Simulation summary

Si-rich hydrogenated amorphous silicon nitride (a-SiN:H, 13 at.% H, Si$_{52}$N$_{56}$H$_{16}$ supercell), reaction Si-H + HCl → Si-Cl + H2 of one molecule with one Si-H bond, at one 1.5 Å bond picked for a low transition state and for a low product, with the attacked Si bonded to 1 H, 2 N and 1 Si, and the leaving H to 1 Si
functional: transition-state theory on r²SCAN+rVV10
remark: not checked against measurements; the glass is a bond-switching model; no tunnelling or back reaction
log10 of the prefactor in s⁻¹ (including the zero-point term, 25 °C): 13.5
log10 of the rate constant in s⁻¹ (once the molecule is beside the bond, 400 °C): 9.3
log10 of the rate per bond in s⁻¹ (in equilibrium with the gas at 1 bar, 400 °C): 4.9
log10 of the prefactor in s⁻¹ (including the zero-point term, 400 °C): 13.5
log10 of the rate constant in s⁻¹ (once the molecule is beside the bond, 900 °C): 11.2
log10 of the rate per bond in s⁻¹ (in equilibrium with the gas at 1 bar, 900 °C): 5.8

porous organosilicate glass (SiCOH) with two methyl groups to three Si (modelled as Si27C18O45H54), reaction Si-O + CH3OH → Si-OCH3 + H-O of one molecule with one Si-O bond, at one 1.62 Å bond picked as typical, with the attacked Si bonded to 3 O and 1 C, and the leaving O to 2 Si at an angle of 139° to the bond
functional: transition-state theory on r²SCAN+rVV10
remark: not checked against measurements; the glass is a bond-switching model; no tunnelling or back reaction
log10 of the prefactor in s⁻¹ (including the zero-point term, 25 °C): 12.3
log10 of the rate constant in s⁻¹ (once the molecule is beside the bond, 400 °C): -2.7
log10 of the rate per bond in s⁻¹ (in equilibrium with the gas at 1 bar, 400 °C): -7.2
log10 of the prefactor in s⁻¹ (including the zero-point term, 400 °C): 11.6
log10 of the rate constant in s⁻¹ (once the molecule is beside the bond, 900 °C): 3.1
log10 of the rate per bond in s⁻¹ (in equilibrium with the gas at 1 bar, 900 °C): -2.3

GeSe (amorphous), reaction Ge-Ge + CH3OH → Ge-OCH3 + H-Ge of one molecule with one Ge-Ge bond, single bond picked as typical, 2.6 Å, attacked Ge with Se/Ge neighbour counts 3/1, leaving Ge with Se/Ge counts 2/1, angles 94° and 103° to the bond
functional: transition-state theory on r²SCAN+rVV10
remark: not checked against measurements; a learned potential made the glass; the attacked bond doesn't fully break; no tunnelling or back reaction
log10 of the prefactor in s⁻¹ (including the zero-point term, 25 °C): 14.8
log10 of the rate constant in s⁻¹ (once the molecule is beside the bond, 400 °C): -1.7
log10 of the rate per bond in s⁻¹ (in equilibrium with the gas at 1 bar, 400 °C): -11.8
log10 of the prefactor in s⁻¹ (including the zero-point term, 400 °C): 13.2
log10 of the rate constant in s⁻¹ (once the molecule is beside the bond, 900 °C): 4.2
log10 of the rate per bond in s⁻¹ (in equilibrium with the gas at 1 bar, 900 °C): -5.0

borosilicate glass with four B to 15 Si (modelled as Si30B8O72), reaction Si-O + H2 → Si-H + H-O of one molecule with one Si-O bond, at one 1.63 Å bond picked as typical, with the attacked Si bonded to 4 O, and the leaving O to 2 Si at an angle of 124° to the bond
functional: transition-state theory on r²SCAN+rVV10
remark: not checked against measurements; the glass is a bond-switching model; no tunnelling or back reaction
log10 of the prefactor in s⁻¹ (including the zero-point term, 900 °C): 8.5

amorphous hydrogenated silicon carbide (a-SiC:H) containing 42 at.% hydrogen (Si$_{40}$C$_{44}$H$_{60}$ model), reaction Si-Si + H2S → Si-SH + H-Si of one molecule with one Si-Si bond, for cleavage of one 2.4 Å bond chosen for its low TS energy, with attack on Si bound to 3 C and 1 Si, the leaving-group Si joined to 3 C and 1 Si at 96°, 101° and 118° to the cleaved bond
functional: transition-state theory on r²SCAN+rVV10
remark: not checked against measurements; the glass is a bond-switching model; other bonds change too; no tunnelling or back reaction
log10 of the prefactor in s⁻¹ (including the zero-point term, 25 °C): 13.4
log10 of the rate constant in s⁻¹ (once the molecule is beside the bond, 400 °C): 4.0
log10 of the rate per bond in s⁻¹ (in equilibrium with the gas at 1 bar, 400 °C): -1.6
log10 of the prefactor in s⁻¹ (including the zero-point term, 400 °C): 12.8
log10 of the rate constant in s⁻¹ (once the molecule is beside the bond, 900 °C): 7.6
log10 of the rate per bond in s⁻¹ (in equilibrium with the gas at 1 bar, 900 °C): 1.5

amorphous Ta2O5, reaction Ta-O + H2S → Ta-SH + H-O of one molecule with one Ta-O bond, at one 1.9 Å bond picked as typical, with the attacked Ta bonded to 6 O, and the leaving O to 2 Ta at an angle of 141° to the bond
functional: transition-state theory on r²SCAN+rVV10
remark: not checked against measurements; a learned potential made the glass; other bonds change too; the attacked bond doesn't fully break; no tunnelling or back reaction
log10 of the prefactor in s⁻¹ (including the zero-point term, 25 °C): 14.5
log10 of the prefactor in s⁻¹ (including the zero-point term, 400 °C): 13.7
log10 of the prefactor in s⁻¹ (including the zero-point term, 900 °C): 13.5

GeS$_{2}$ (amorphous), reaction S-S + NH3 → S-NH2 + H-S of one molecule with one S-S bond, d(S–S) = 2.02 Å for a single typical bond, attacked S: 1 S, 1 Ge, leaving S: 1 S, 1 Ge, 105° to the bond
functional: transition-state theory on r²SCAN+rVV10
remark: not checked against measurements; a learned potential made the glass; the highest of 2 saddles; no tunnelling or back reaction
log10 of the prefactor in s⁻¹ (including the zero-point term, 900 °C): 12.1

normal-density SiO$_{2}$ continuous random network generated by bond switching, reaction Si-O + H2 → Si-H + H-O of one molecule with one Si-O bond, breaking one 1.64 Å bond, chosen for its low saddle-point energy, between an attacked Si with 4 O ligands and a leaving O linking 2 Si at an angle of 129°
functional: transition-state theory on r²SCAN+rVV10
remark: not checked against measurements; the glass is a bond-switching model; no tunnelling or back reaction
log10 of the prefactor in s⁻¹ (including the zero-point term, 900 °C): 10.9

amorphous SiO_x (x = 1.75) in a supercell of composition Si$_{40}$O$_{70}$, reaction Si-Si + HBr → Si-Br + H-Si of one molecule with one Si-Si bond, one 2.3 Å bond taken for a low-energy product, attacked Si (3 O and 1 Si neighbours) and leaving Si (3 O and 1 Si neighbours at 110°, 110° and 111° to the bond)
functional: transition-state theory on r²SCAN+rVV10
remark: not checked against measurements; the glass is a bond-switching model; other bonds change too; no tunnelling or back reaction
log10 of the prefactor in s⁻¹ (including the zero-point term, 900 °C): 13.0

hydrogenated amorphous silicon carbonitride (a-SiCN:H, 21 at.% H, Si$_{46}$N$_{32}$C$_{26}$H$_{28}$ cell), reaction Si-H + HBr → Si-Br + H2 of one molecule with one Si-H bond, one 1.5 Å bond sampled as typical, leaving H initially bonded to 1 Si, attacked Si lying 1.50 Å from its H neighbour and 1.78, 1.82 and 1.97 Å from its three C neighbours
functional: transition-state theory on r²SCAN+rVV10
remark: not checked against measurements; the glass is a bond-switching model; other bonds change too; no tunnelling or back reaction
log10 of the prefactor in s⁻¹ (including the zero-point term, 25 °C): 12.2
log10 of the prefactor in s⁻¹ (including the zero-point term, 400 °C): 12.4
log10 of the prefactor in s⁻¹ (including the zero-point term, 900 °C): 12.6

Si$_{2}$N$_{2}$O (amorphous), reaction Si-N + HCl → Si-Cl + H-N of one molecule with one Si-N bond, reaction at one 1.87 Å bond selected for a low product state, where the attacked Si has 1 O and 3 N ligands and the departing N binds 3 Si at 89° and 153° to that bond
functional: transition-state theory on r²SCAN+rVV10
remark: not checked against measurements; a learned potential made the glass; no tunnelling or back reaction
log10 of the prefactor in s⁻¹ (including the zero-point term, 25 °C): 13.8
log10 of the rate constant in s⁻¹ (once the molecule is beside the bond, 400 °C): 2.6
log10 of the rate per bond in s⁻¹ (in equilibrium with the gas at 1 bar, 400 °C): -6.3
log10 of the prefactor in s⁻¹ (including the zero-point term, 400 °C): 13.1
log10 of the rate constant in s⁻¹ (once the molecule is beside the bond, 900 °C): 6.9
log10 of the rate per bond in s⁻¹ (in equilibrium with the gas at 1 bar, 900 °C): -1.3

organosilicate glass (SiCOH) with one methyl group to three Si (modelled as Si30C10O55H30), reaction Si-CH3 + H2S → Si-SH + CH4 of one molecule with one Si-CH3 bond, at one 1.84 Å bond picked as typical, with the attacked Si bonded to 3 O and 1 C, and the leaving C to 3 H and 1 Si at angles of 110°, 111° and 111° to the bond
functional: transition-state theory on r²SCAN+rVV10
remark: not checked against measurements; the glass is a bond-switching model; the saddle has a second imaginary mode; no tunnelling or back reaction
log10 of the prefactor in s⁻¹ (including the zero-point term, 900 °C): 11.5

Si$_{36}$O$_{75}$H$_{6}$ model of amorphous SiO$_{2}$ with a 1:6 OH-to-Si ratio, reaction Si-O + CH3OH → Si-OCH3 + H-O of one molecule with one Si-O bond, for one representative 1.61 Å Si–O bond, attacked Si coordinated by 4 O, leaving O by 2 Si, Si–O–Si angle 156°
functional: transition-state theory on r²SCAN+rVV10
remark: not checked against measurements; the glass is a bond-switching model; no tunnelling or back reaction
log10 of the prefactor in s⁻¹ (including the zero-point term, 900 °C): 13.0

non-crystalline silicon oxycarbide containing 9 atom % C but no H (simulation cell Si$_{42}$C$_{10}$O$_{64}$), reaction Si-O + CH3OH → Si-OCH3 + H-O of one molecule with one Si-O bond, for one representative 1.66 Å Si–O bond, attacked Si coordinated by 3 O and 1 C, leaving O by 2 Si, Si–O–Si angle 129°
functional: transition-state theory on r²SCAN+rVV10
remark: not checked against measurements; the glass is a bond-switching model; no tunnelling or back reaction
log10 of the prefactor in s⁻¹ (including the zero-point term, 900 °C): 11.3

ZnSnO$_{3}$ (amorphous), reaction Sn-O + H2 → Sn-H + H-O of one molecule with one Sn-O bond, one typical bond, r(Sn–O) = 2.09 Å, CN(attacked Sn) = 6 O, CN(leaving O) = 2 Sn + 1 Zn, θ at O = 98°, 108° relative to the bond
functional: transition-state theory on r²SCAN+rVV10
remark: not checked against measurements; a learned potential made the glass; other bonds change too; reducing the cations instead may be far more favourable; no tunnelling or back reaction
log10 of the prefactor in s⁻¹ (including the zero-point term, 25 °C): 14.0
log10 of the prefactor in s⁻¹ (including the zero-point term, 400 °C): 13.4
log10 of the prefactor in s⁻¹ (including the zero-point term, 900 °C): 13.2

amorphous As2Se3, reaction Se-Se + H2 → Se-H + H-Se of one molecule with one Se-Se bond, at one 2.37 Å bond picked for a low product, with the attacked Se bonded to 1 Se and 1 As, and the leaving Se to 1 Se and 1 As at an angle of 97° to the bond
functional: transition-state theory on r²SCAN+rVV10
remark: not checked against measurements; a learned potential made the glass; other bonds change too; no tunnelling or back reaction
log10 of the prefactor in s⁻¹ (including the zero-point term, 900 °C): 12.0

fluorosilicate glass (SiOF) with 7 atomic percent fluorine (model composition Si$_{36}$F$_{8}$O$_{68}$), reaction Si-O + H2S → Si-SH + H-O of one molecule with one Si-O bond, breaking one 1.63 Å bond, chosen for its low saddle-point energy, between an attacked Si with 4 O ligands and a leaving O linking 2 Si at an angle of 132°
functional: transition-state theory on r²SCAN+rVV10
remark: not checked against measurements; the glass is a bond-switching model; the highest of 2 saddles; rough, as the saddle's unstable mode wasn't resolved; no tunnelling or back reaction
log10 of the prefactor in s⁻¹ (including the zero-point term, 25 °C): 10.1
log10 of the rate constant in s⁻¹ (once the molecule is beside the bond, 400 °C): -2.5
log10 of the rate per bond in s⁻¹ (in equilibrium with the gas at 1 bar, 400 °C): -5.7
log10 of the prefactor in s⁻¹ (including the zero-point term, 400 °C): 10.5
log10 of the rate constant in s⁻¹ (once the molecule is beside the bond, 900 °C): 3.2
log10 of the rate per bond in s⁻¹ (in equilibrium with the gas at 1 bar, 900 °C): -1.1